We ran DFT-r2SCAN on the (111) surface plane of KAu3Cd2 (Cmcm) and found that its surface energy is 0.6 J/m².
We ran DFT-r2SCAN on the (0001) surface plane of Ca2YbO3 (P-3m1) and found that its surface energy is 1.9 J/m².
We ran DFT-r2SCAN on the (211) surface plane of Nb3Bi (Pm-3n) and found that its surface energy is 1.8 J/m².
We ran r²SCAN+rVV10 on the (130) surface plane of C6O3N6 (P2_12_12_1) (remark: perhaps lowered by a distortion) and found that its surface energy is 0.1 J/m².
We ran DFT-r2SCAN on the (121) surface plane of Ba7Al4Ge9 (Fmm2) and found that its surface energy is 0.6 J/m².
We ran DFT-r2SCAN on the (102) surface plane of Fe13Ir3 (P4/mmm) and found that its surface energy is 2.7 J/m².
When the (201) surface of AgZnGaS3 (P21) is calculated with r²SCAN+rVV10 (remark: perhaps lowered by a distortion), the surface energy is 0.5 J/m².
We ran DFT-r2SCAN on the (20-21) surface plane of GdCo3B2 (P6/mmm) and found that its surface energy is 2.3 J/m².
When the (11-21) surface plane of Zr2N (P-31m) is calculated with DFT-r2SCAN, the surface energy is 1.7 J/m².
We ran r²SCAN+rVV10 on the (20-3) surface plane of TeSe4I (C2/m) (remark: perhaps lowered by a distortion) and found that its surface energy is 0.2 J/m².
We ran r²SCAN+rVV10 on the (20-21) surface plane of scandium monotelluride (P6_3/mmc) and found that its surface energy is 0.8 J/m².
When the (210) surface plane of Cu4TeS3 (Pmn2_1) is calculated with DFT-r2SCAN, the surface energy is 0.4 J/m².
We ran DFT-r2SCAN on the (100) surface plane of HoBi(AsO4)2 (I-4m2) and found that its surface energy is 0.6 J/m².
We ran DFT-r2SCAN on the (110) surface plane of FeCrTeO6 (P4_2nm) and found that its surface energy is 1.1 J/m².
We ran r²SCAN+rVV10 on the (20-1) surface plane of gittinsite (CaZrSi2O7) and found that its surface energy is 1.6 J/m².
When the (103) surface plane of Ca2HgZnS4 (I-4) is calculated with DFT-r2SCAN (remark: may be polar), the surface energy is 0.7 J/m².